Calculated properties

DFT-PBE gives the (11-20) facet of TiRh (space group P-6m2, hexagonal) (5.7 Å film) a work function φ of 3.9 eV. DFT (LDA) predicts that the (11-20) facet of MoSiC2 (space group P63mc, hexagonal) (7.8 Å film) has a work function φ of 4.9 eV. DFT-PBEsol gives the (10-10) facet of WN (space group P63mc, hexagonal) (5.0 Å film) a work function φ of 5.0 eV. In experiments on WN (phase not stated), the work function is 5 eV (capacitor top electrode material). rev-vdW-DF2 gives a 2D sheet of CoNiBr4 (space group C2/m, monoclinic) (2 layers) a work function φ of 6.0 eV. DFT-PBE predicts that the (010) facet of SrZn2Si2 (space group Imm2, orthorhombic) (8.9 Å film) has a work function φ of 3.5 eV. DFT-PBE predicts that the (101) surface of Zr2Si (space group I4/mcm) (6.2 Å film) has a work function φ of 2.8 eV. vdW-DF-cx predicts that the (100) facet of TaNi3 (space group Pmmn, orthorhombic) (8.4 Å film) has a work function φ of 4.6 eV. DFT-r2SCAN gives the (010) facet of PbSi2Ge3 (space group Imm2, orthorhombic) (18.3 Å film) a work function φ of 4.8 eV. DFT-r2SCAN gives a 2D sheet of FeI2 (space group P-3m1, trigonal) (1 layer) (remark: not the ground state) a work function φ of 5.0 eV. DFT-PBEsol predicts that the (10-10) facet of ZrTi (space group P-3m1, trigonal) (5.3 Å film) has a work function φ of 3.9 eV. rev-vdW-DF2 predicts that a 2D sheet of MnPSe3 (space group C2/m, monoclinic) (1 layer) has a work function φ of 5.0 eV. DFT-PBEsol predicts that the (001) facet of RuAl (space group P213, cubic) (7.1 Å film) has a work function φ of 4.7 eV. DFT-r2SCAN predicts that a sheet of ZrPtS2Te2 (space group Pm) (1 layer) (remark: doubtful) has a work function φ of 4.4 eV. DFT-PBEsol gives the (110) facet of fcc NiH (6.5 Å film) a work function φ of 4.5 eV. DFT-PBEsol gives a film, in (100) orientation, of NaZnSb (about 9 Å thick, with Hg for the outermost Zn) a work function φ of 3.5 eV. PBEsol+SOC predicts that a sheet of TaMoTeSe3 (remark: doubtful) has a work function φ of 5.4 eV.